Simulation summary

Compound, Case, Method, Remark, "log10 of the net rate per site in s⁻¹ at 150 °C, ignoring competing reactions", "log10 of the net rate per site in s⁻¹ at 250 °C, ignoring competing reactions", "log10 of the net rate per site in s⁻¹ at 350 °C, ignoring competing reactions"
bare a-HfO2, "reaction Hf(NMe2)4 → Hf(NMe2)3* + NMe2* (Hf(NMe2)4 = tetrakis(dimethylamido)hafnium) at a full inhibitor layer of butanethiol (bound by BuSH → C4H9S* + H*; 0.8 per nm²), 1.19 nm² surface unit cell, gas-phase pressure of 10 Pa", transition-state theory on ωB97M-V//r2SCAN+rVV10, "not checked against measurements; an unconfirmed saddle; one patch of a glass that a learned potential made; the product can fall back, so it assumes a further step that takes 1 s; with estimated vibrations", -11.8, -9.5, -7.9